compound  space group  case  experiment  theory  remark  valence band maximum below the vacuum level [eV]
hexagonal MoSTe  P63mc  nanosheet, 1 layer  -  PBE+D3(BJ)  doubtful  4.43
zinc-blende InP  F-43m  (110) surface, 16.6 Å film  ionisation energy = 5.68 eV (single crystal, (110) face, photoelectric threshold)  GGA-PBE  -  5.17